Simulation summary

[PBEsol] Ce2CuAgO2S2 (P21/m): total magnetic moment per atom = 0.19 μB/atom
[vdW-DF-cx] HgZn4S2Se3 (R3m): hole effective mass (harmonic mean over directions) = 0.268 m0
[r2SCAN] V5W2Cr (I4/mmm), at a pressure of 3 GPa: (V − V_0)/V_0 = -1.250 %
[HSE06] TiTa2C (Cmmm), on the lattice of ZrTa2C: computed energy gap = 0.00 eV
[MS-B86bl] Cu4NiCd (P4/mmm), with the lattice vectors of Pt4NiCd: mean density of states in a window of roughly ±0.2 eV centred on E_F = 0.467 states/eV per atom
[PET-OMat-S (machine-learned potential)] Lu8Fe2InGa5 (I4/mmm): mean atomic volume = 20.8 Å^3/atom
[r2SCAN] FeMg2Al3Ga3 (P-62m): ΔH_f = 0.07 eV/atom
[LDA] Ga2AlSb2P (Imm2): hole effective mass (harmonic mean over directions) = 0.135 m0
[PBEsol] HfCo2Al5 (I4/mmm): mean density of states in a window of roughly ±0.2 eV centred on E_F = 0.464 states/eV per atom
[PET-OMat-S (machine-learned potential)] Sr2AuSb (Fm-3m): polycrystalline longitudinal sound velocity = 3.140 km s⁻¹, S-wave velocity of the polycrystalline material = 1.769 km s⁻¹, θ_D from elastic constants = 186.2 K
[PBEsol] GdCoPbSi2 (Aem2), at a pressure of 10 GPa: computed energy gap = 0.00 eV
[r2SCAN] BaSr3Zr4O12 (P-42m), +0.5% biaxial strain in the (001) plane: out-of-plane strain normal to (001) = -0.273 %
[PBEsol] CsTlMnCl4Br2 (I-4m2): maximum site-projected spin moment = 2.810 μB
[PET-OMat-S (machine-learned potential)] Sr6AgPt (P-3): S-wave velocity of the polycrystalline material = 1.611 km s⁻¹, θ_D from elastic constants = 149.7 K
[MACE-MPA-0 (machine-learned potential)] FeSb2O6 (P-31c): S-wave velocity of the polycrystalline material = 3.523 km s⁻¹, θ_D from elastic constants = 516.0 K
[PET-OMAD-S (machine-learned potential)] HfNi2Ru4Zn (Amm2), -1.5% equibiaxial strain in (001): strain energy E_s = 6.960 meV per atom, ⟨σ_∥⟩ (tension positive) = -5.631 GPa
[HSEsol] Ti8Si2C3N (Cm): mean atomic volume = 12.1 Å^3/atom
[r2SCAN+D3(BJ)] C38H40Cl6N6O2S2 (P-1), at a pressure of 1 GPa (remark: without LO-TO splitting): maximum zone-center phonon frequency (no LO-TO splitting) = 3200 cm-1
[PET-MAD-S 1.6 (machine-learned potential)] Sr2Cu3O5 (Immm), -1.5% equibiaxial strain in (001): mean atomic volume = 12.1 Å^3/atom
[PBEsol] MnPd5 (Amm2): mean density of states in a window of roughly ±0.2 eV centred on E_F = 1.326 states/eV per atom, near-E_F spin polarization = 12.31 %, maximum site-projected spin moment = 3.814 μB
[PBEsol] CdLaAu2Zn2 (P-3m1) (remark: doubtful: it relaxed to a cell whose proportions differ from the given one's by over 8%; without LO-TO splitting): maximum zone-center phonon frequency (no LO-TO splitting) = 176 cm-1
[N12] wurtzite zinc telluride (P63mc), -2.4% equibiaxial strain in (10-10): effective mass of electrons = 0.13 m0; vs measured: unstrained ZnTe (F-43m): electron mass = 0.124 m_e
[HSE06+D3] ordered Ga0.5Al0.5Se (P-6m2): computed direct band gap = 2.381 eV, median optical excitation energy = 6.105 eV
[PET-OMat-S (machine-learned potential)] Pb7Si4C3 (R3m): ΔH_f = 0.72 eV/atom